DFT results

Calculations on LuLaO3 (P2_1/m, No. 11) with r2SCAN yield an E_f of -3.85 eV atom⁻¹.